DFT results

## Sr6Cu3N5 (space group P42mc)
HSE06 results
calculated band gap Eg: 1.5 eV

## BaRuO4 (barium ruthenium oxide) (space group P2_1/c, #14)
HSE06 results
calculated band gap Eg: 2.5 eV

## Pd(AsF6)2 (space group P-1)
HSE06 results
calculated band gap Eg: 4.3 eV

## O3-ScNaO2 (space group R-3m, #166)
an optimally tuned hybrid results
calculated band gap Eg: 6.9 eV